Simulation summary

When D024 ZrPd3 (P63/mmc) is calculated with r2SCAN meta-GGA, the plasma frequency is 2.9 eV, the rms electron speed at E$_F$ is 0.51 ×10⁶ m/s, the ω$_{log}$ is 17 meV, the λ-weighted rms phonon frequency √⟨ω²⟩ is 18 meV, the electron-phonon coupling constant λ times mean square phonon energy is 39 meV² and the λ-weighted median phonon energy is 18 meV.